First-principles data

- Ga2B3P5 (Imm2), -2.4% uniaxial strain along [001]: PBE electron effective mass m* 0.30 m₀
- ZnS (P6_3mc, #186), +2.25% shear, axes [1-100] and [0001]: PBE calculated E_gap 2.0 eV [experiment: unstrained ZnS (β, zincblende, F-43m): band gap = 3.84 eV]
- ZrHfSi2O8 (C2/m, #12): r2SCAN (remark: doubtful: it includes the strain energy of another functional's geometry) ΔH_f -3.1 eV atom⁻¹
- ZnSiSb2 (R3m, #160): LAK (remark: doubtful: it includes the strain energy of another functional's geometry) ΔH_f 0.1 eV atom⁻¹